- the reaction TaH(NH2)Cp2* → TaHCp2* + NH2* on N-terminated ε-TaN(10-11): harmonic transition-state theory on RPBE//rev-vdW-DF2 (remark: an adsorbate's ring lies on the surface, and has nearly left its metal) log10 k$_{f}$(200 °C) in s⁻¹ 8.6, log10 k$_{f}$(300 °C) in s⁻¹ 9.5, log10 k$_{f}$(400 °C) in s⁻¹ 10.2, log10 of the reverse rate coefficient in s⁻¹ per surface site at 300 °C, for unit coverages of the reacting species -3.3
- the reaction Ru(Me-amd)2(CO)2* → Ru(Me-amd)(CO)2* + Me-amd* on Ru(0001), Me-amd: N,N'-dimethylacetamidinate: harmonic transition-state theory on r2SCAN+rVV10//rev-vdW-DF2 (remark: the same calculation in rev-vdW-DF2 missed its lab check on barriers; DFT didn't follow the whole path) log10 k$_{f}$(200 °C) in s⁻¹ 9.6, log10 k$_{f}$(300 °C) in s⁻¹ 10.4, log10 k$_{f}$(400 °C) in s⁻¹ 10.9
- dissociation of adsorbed O$_{3}$ into O$_{2}$* and O* on Rh(211) bearing 1.7 hexafluoroacetylacetonate per nm², 1.78 nm² cell, hfac: hexafluoroacetylacetonate: harmonic transition-state theory on r2SCAN+rVV10//rev-vdW-DF2 (remark: the same calculation in rev-vdW-DF2 missed its lab check on clean surfaces' barriers; it may split as it lands; the layer has a lower arrangement that the search missed; the search may have missed a lower arrangement of the layer; the slab's lower magnetic state isn't used) log10 k$_{f}$(200 °C) in s⁻¹ 12.3, log10 k$_{f}$(300 °C) in s⁻¹ 12.4, log10 k$_{f}$(400 °C) in s⁻¹ 12.5
- RuCl(CO)$_{3}$ + AlH$_{3}$Cl → RuHCl(CO)$_{3}$ + AlH$_{2}$Cl reaction with all species adsorbed on Al/Ru-terminated RuAl(110): harmonic transition-state theory on r2SCAN+rVV10//rev-vdW-DF2 (remark: the same calculation in rev-vdW-DF2 missed its lab check on barriers; the slab's lower magnetic state isn't used; further bonds break past the saddle) 200 °C forward rate constant per site at unit coverages, log10(k/s⁻¹) 3.7, 300 °C forward rate constant per site at unit coverages, log10(k/s⁻¹) 5.6, 400 °C forward rate constant per site at unit coverages, log10(k/s⁻¹) 6.8, log10 of the reverse rate coefficient in s⁻¹ per surface site at 300 °C, for unit coverages of the reacting species 1.1
- the reaction IrF6* + Si* → IrF5* + SiF* on Ir(211) precovered with 3.7 Si per nm², 1.09 nm² cell: harmonic transition-state theory on optB88-vdW//rev-vdW-DF2 (remark: the same calculation in rev-vdW-DF2 missed its lab check on clean surfaces' barriers; it may split as it lands; only an estimate, as no saddle converged; may be too fast, as any rise to the separated fragments isn't counted) 200 °C forward rate constant per site at unit coverages, log10(k/s⁻¹) 6.3, 300 °C forward rate constant per site at unit coverages, log10(k/s⁻¹) 7.4, 400 °C forward rate constant per site at unit coverages, log10(k/s⁻¹) 8.1
- reaction iPr-dad* → CH3CH(CH3)NCHCNCH(CH3)CH3* + H* on Co/Si-terminated CoSi2(110), iPr-dad: 1,4-diisopropyl-1,4-diazabutadiene: harmonic transition-state theory on optB88-vdW//rev-vdW-DF2 (remark: the same calculation in rev-vdW-DF2 missed its lab check on barriers) log10 k$_{f}$(200 °C) in s⁻¹ 9.4, log10 k$_{f}$(300 °C) in s⁻¹ 10.1, log10 k$_{f}$(400 °C) in s⁻¹ 10.7, log10 of the reverse rate coefficient in s⁻¹ per surface site at 300 °C, for unit coverages of the reacting species 7.6, log10 γ at 300 °C, γ = reaction probability per gas-surface collision 0.0
- the reaction AlCl2I* → AlClI* + Cl* on Al/Cu-terminated η2-CuAl(001) (axes b < c < a): harmonic transition-state theory on r2SCAN+rVV10//rev-vdW-DF2 (remark: the same calculation in rev-vdW-DF2 missed its lab check on barriers; the saddle is mainly another motion than the bond's breaking) log10 k$_{f}$(200 °C) in s⁻¹ 6.8, log10 k$_{f}$(300 °C) in s⁻¹ 7.9, log10 k$_{f}$(400 °C) in s⁻¹ 8.8, log10 of the reverse rate coefficient in s⁻¹ per surface site at 300 °C, for unit coverages of the reacting species 8.5, log10 γ at 300 °C, γ = reaction probability per gas-surface collision 0.0
- reaction Hf(N(CH3)2)3(NH2)(Cp)* → Hf(N(CH3)2)3(Cp)* + NH2* on Hf/N-terminated HfN(100): harmonic transition-state theory on rev-vdW-DF2 (remark: this method missed its lab check on barriers; only an estimate, as no saddle converged) log10 k$_{f}$(200 °C) in s⁻¹ 3.4, log10 k$_{f}$(300 °C) in s⁻¹ 5.0, log10 k$_{f}$(400 °C) in s⁻¹ 6.2, log10 of the reverse rate coefficient in s⁻¹ per surface site at 300 °C, for unit coverages of the reacting species 10.3
- SiFI2* → SiI2* + F* on the Mo/Si-terminated (110) surface of tetragonal MoSi2: harmonic transition-state theory on r2SCAN+rVV10//rev-vdW-DF2 (remark: the same calculation in rev-vdW-DF2 missed its lab check on barriers) log10 k$_{f}$(200 °C) in s⁻¹ -3.3, log10 k$_{f}$(300 °C) in s⁻¹ -0.5, log10 k$_{f}$(400 °C) in s⁻¹ 1.5, log10 of the reverse rate coefficient in s⁻¹ per surface site at 300 °C, for unit coverages of the reacting species 6.5
- formation of AlF$_{2}$* and N(CH$_{3}$)$_{2}$* from Al(N(CH$_{3}$)$_{2}$)F$_{2}$* on the Ni$_{2}$Al$_{3}$(10-11) surface terminated by aluminum: harmonic transition-state theory on RPBE//rev-vdW-DF2 (remark: the barrier may be far too high, as the path may not begin at the reactant's lowest pose) log10 k$_{f}$(200 °C) in s⁻¹ 2.1, log10 k$_{f}$(300 °C) in s⁻¹ 4.1, log10 k$_{f}$(400 °C) in s⁻¹ 5.4, log10 of the reverse rate coefficient in s⁻¹ per surface site at 300 °C, for unit coverages of the reacting species 5.4, log10 γ at 300 °C, γ = reaction probability per gas-surface collision 0.0
- cleavage of the ring–SiI bond in cyclo[C(CH$_{2}$CH$_{3}$)(SiI)CHCHCHCH]*, giving (EtCp)* and SiI*, on the (010) face of NiSi terminated by Ni/Si (axes b < a < c): harmonic transition-state theory on rev-vdW-DF2 (remark: this method missed its lab check on barriers) log10 k$_{f}$(200 °C) in s⁻¹ 2.1, log10 k$_{f}$(300 °C) in s⁻¹ 4.3, log10 k$_{f}$(400 °C) in s⁻¹ 5.8, log10 of the reverse rate coefficient in s⁻¹ per surface site at 300 °C, for unit coverages of the reacting species 0.8
- the reaction AlH3(N(CH3)3)* → AlH2(N(CH3)3)* + H* on Mo(110) precovered with 5.3 I per nm², 1.12 nm² cell: harmonic transition-state theory on r2SCAN+rVV10//rev-vdW-DF2 (remark: the same calculation in rev-vdW-DF2 missed its lab check on clean surfaces' barriers; it may split as it lands; may be too fast, as any rise to the separated fragments isn't counted) log10 k$_{f}$(200 °C) in s⁻¹ 10.9, log10 k$_{f}$(300 °C) in s⁻¹ 11.3, log10 k$_{f}$(400 °C) in s⁻¹ 11.7
- hfac* + H$_{2}$O$_{2}$* → Hhfac* + OOH* on Cu(111), Hhfac: hexafluoroacetylacetone (enol), hfac: hexafluoroacetylacetonate: harmonic transition-state theory on r2SCAN+rVV10//rev-vdW-DF2 (remark: the same calculation in rev-vdW-DF2 missed its lab check on barriers; a lower minimum lies just before the saddle) 200 °C forward rate constant per site at unit coverages, log10(k/s⁻¹) 9.7, 300 °C forward rate constant per site at unit coverages, log10(k/s⁻¹) 10.0, 400 °C forward rate constant per site at unit coverages, log10(k/s⁻¹) 10.3
- the reaction CHC(O)CCHCHC* → CCHCHCCO* + CH* on Pt(111): harmonic transition-state theory on r2SCAN+rVV10//rev-vdW-DF2 (remark: the same calculation in rev-vdW-DF2 missed its lab check on barriers) log10 k$_{f}$(200 °C) in s⁻¹ 3.7, log10 k$_{f}$(300 °C) in s⁻¹ 5.4, log10 k$_{f}$(400 °C) in s⁻¹ 6.6, log10 of the reverse rate coefficient in s⁻¹ per surface site at 300 °C, for unit coverages of the reacting species -2.8
- reaction Cu(hfac)(cod)* → Cu(cyclo[CCH2CH2CHCHCH2CH2CH])(hfac)* + H* on Al-terminated θ-CuAl2(001) precovered with 13.7 H per nm², 1.83 nm² cell, cod: 1,5-cyclooctadiene, hfac: hexafluoroacetylacetonate: harmonic transition-state theory on rev-vdW-DF2 (remark: this method missed its lab check on clean surfaces' barriers; the surface itself rearranges; the layer rearranges into a higher form than its reference, and a lower one may exist; an adsorbed state may be short-lived; it may split as it lands; the barrier may be too high, as the path starts above the reactants' lowest state; may include a further rebuilding of the surface; a lower path, on which other bonds change too, may exist; may be too fast, as any rise to the separated fragments isn't counted) log10 k$_{f}$(200 °C) in s⁻¹ -14.5, log10 k$_{f}$(300 °C) in s⁻¹ -9.8, log10 k$_{f}$(400 °C) in s⁻¹ -6.5
- bond scission SiH$_{3}$CH$_{3}$* → SiH$_{2}$CH$_{3}$* + H* on Ru/Si-terminated CsCl-structure RuSi(110) bearing 6.2 coadsorbed CO per nm², 0.97 nm² cell: harmonic transition-state theory on r2SCAN+rVV10//rev-vdW-DF2 (remark: the same calculation in rev-vdW-DF2 missed its lab check on clean surfaces' barriers; it may split as it lands) log10 k$_{f}$(200 °C) in s⁻¹ 5.9, log10 k$_{f}$(300 °C) in s⁻¹ 7.1, log10 k$_{f}$(400 °C) in s⁻¹ 8.0
- the reaction Al(N(CH3)2)(iPr-amd)* → Al(iPr-amd)* + N(CH3)2* on Al-terminated NiAl(100), iPr-amd: N,N'-diisopropylacetamidinate: harmonic transition-state theory on optB88-vdW//rev-vdW-DF2 (remark: the same calculation in rev-vdW-DF2 missed its lab check on barriers) log10 k$_{f}$(200 °C) in s⁻¹ 2.7, log10 k$_{f}$(300 °C) in s⁻¹ 4.3, log10 k$_{f}$(400 °C) in s⁻¹ 5.5, log10 of the reverse rate coefficient in s⁻¹ per surface site at 300 °C, for unit coverages of the reacting species 2.6
- elementary step WBr5(ads) + Si(ads) → WBr4(ads) + SiBr(ads) on Si-terminated tetragonal WSi2(112) at a precoverage of 14.5 Si nm⁻², surface cell area 1.24 nm²: harmonic transition-state theory on RPBE//rev-vdW-DF2 (remark: it may split as it lands; the surface itself rearranges; the search may have missed a lower arrangement of the layer; only an estimate, as no saddle converged; may be too fast, as any rise to the separated fragments isn't counted) 200 °C forward rate constant per site at unit coverages, log10(k/s⁻¹) -2.1, 300 °C forward rate constant per site at unit coverages, log10(k/s⁻¹) 0.5, 400 °C forward rate constant per site at unit coverages, log10(k/s⁻¹) 2.3